Calculated properties

According to HSE06-D3(BJ)//r2SCAN+rVV10, the etch step (*O)SiF2(CH3) + HCl(g) → *OH + SiClF2(CH3)(g) (HCl breaking the last Si-O back bond) on (101) surface of α-cristobalite SiO$_{2}$ with a single-silanol density of 4.9 nm⁻² (1.63 nm² cell) has a computed gap of the thin slab with its surface states (before the step) of 7.76 eV, a highest occupied level of the slab (before the step, relative to vacuum) of -9.04 eV, a lowest unoccupied level of the slab (before the step, relative to vacuum) of -1.28 eV, a computed gap of the thin slab with its surface states (after the step, with any gaseous product gone) of 7.76 eV, a highest occupied level of the slab (after the step, with any gaseous product gone, relative to vacuum) of -9.20 eV and a lowest unoccupied level of the slab (after the step, with any gaseous product gone, relative to vacuum) of -1.44 eV.